DFT results

r2SCAN predicts that Pd2CuAg3 (space group P-1) has a 4d-projected electron count per Pd site in the occupied bands of 9.5, a normalized first moment of the occupied Pd 4d projected density of states about E_F of -2.28 eV, a 3d-projected electron count per Cu site in the occupied bands of 9.8, a normalized first moment of the occupied Cu 3d projected density of states about E_F of -2.20 eV, a 4d-projected electron count per Ag site in the occupied bands of 9.9 and a normalized first moment of the occupied Ag 4d projected density of states about E_F of -4.68 eV.

r2SCAN predicts that Sr5PbO6 (space group C2/m) has a 6s-projected electron count per Pb site in the occupied bands of 1.8, a normalized first moment of the occupied Pb 6s projected density of states about the VBM of -6.51 eV, a 6p-projected electron count per Pb site in the occupied bands of 1.2, a normalized first moment of the occupied Pb 6p projected density of states about the VBM of -2.59 eV, a 2p-projected electron count per O site in the occupied bands of 5.3 and a normalized first moment of the occupied O 2p projected density of states about the VBM of -1.70 eV.